orthorhombic LaTaO4, phosphorus substitutional on oxygen (site 1 of 4), with 6.25% phosphorus; DFT-r2SCAN; length of lattice vector a 4.184 Å; length of lattice vector b 14.76 Å; length of lattice vector c 5.537 Å; average nearest-neighbor distance at the 2-coordinate dopant site 2.472 Å; ΔV_atom/V_atom 3.917 %
tetragonal barium zirconium hafnium oxide (Ba3ZrHf2O9) in P4/mmm, No. 123, gallium substitutional on hafnium, substituted fraction x = 1/4; DFT (LDA); length of lattice vector a 4.109 Å; length of lattice vector c 12.28 Å; average nearest-neighbor distance at the 6-coordinate dopant site 2.015 Å; ΔV_atom/V_atom -1.745 %
cubic intermetallic Fe6PtNi in Fm-3m, No. 225; DFT-PBE; length of lattice vector a 7.346 Å
hexagonal intermetallic Th2Ni17 in P63/mmc, No. 194; DFT-r2SCAN; length of lattice vector a 8.297 Å; length of lattice vector c 7.989 Å [observed: a = 8.4, c = 8.1 Å (Th2Ni17 type)]
rhombohedral GeBiSbSe4 in R3m, No. 160, titanium substitutional on bismuth, substituted fraction x = 1/4; rev-vdW-DF2; length of lattice vector a 4.028 Å; length of lattice vector c 38.84 Å; average nearest-neighbor distance at the 6-coordinate dopant site 2.655 Å; ΔV_atom/V_atom -2.190 %
trigonal Zn6S4SeTe in P3m1, No. 156; DFT-PBEsol; length of lattice vector a 3.907 Å; length of lattice vector c 19.19 Å
tetragonal intermetallic PtAl2 in I4/mmm, No. 139, (001) biaxial strain, ε_∥ = +1%; DFT-PBEsol; length of lattice vector a 4.211 Å; length of lattice vector c 5.824 Å
cubic calcium magnesium iron hydride (CaMgFeH6) in F-43m, No. 216; DFT-r2SCAN; length of lattice vector a 6.685 Å